Computed values

MgHg2Se3 (Imm2), (010) surface by r2SCAN+rVV10 -> ionization potential 6.05 eV
ordered ZnSe0.25S0.75(102) (I-42m) by r2SCAN -> ionization potential 6.22 eV